Calculated properties

GGA-PBEsol run on half-Heusler BiCuMg (F4̄3m), (1 1 1) surface plane finished: specific surface energy = 0.88 J/m²
r²SCAN run on IrMoHf₂ (Fm3̄m), (2 1 1) surface plane finished: specific surface energy = 2.44 J/m²
r²SCAN run on CsCl-type AlIr, (1 1 0) surface plane finished: specific surface energy = 1.97 J/m²
r²SCAN run on CuBaSF (P4/nmm), (1 0 1) surface plane finished: specific surface energy = 0.47 J/m²
r²SCAN run on Os₂NiSr₃O₉ (P3̄m1), (101̄0) surface plane (remark: may be polar) finished: specific surface energy = 1.36 J/m²
r2SCAN+rVV10 run on Sr3GaP3 (Cmce), (100) surface finished: specific surface energy = 0.62 J/m²
r²SCAN run on InCo₂Nd₂ (Cmmm), (0 4 1) surface plane finished: specific surface energy = 1.05 J/m²
r²SCAN run on Bi₂CuZr₆ (P6̄2m), (112̄1) surface plane finished: specific surface energy = 1.52 J/m²
r2SCAN+rVV10 run on CsCl-type AuSc, (2 2 1) surface plane finished: specific surface energy = 1.56 J/m²
r2SCAN+rVV10 run on PtSrSi (P2₁3), (4 1 2) surface plane finished: specific surface energy = 1.38 J/m²
r²SCAN run on AlY₃S₆ (Cmc2₁), (0 2 1) surface plane finished: specific surface energy = 0.66 J/m²
r2SCAN+rVV10 run on SiSe (Pnma), (1 0 0) surface plane finished: specific surface energy = 0.18 J/m²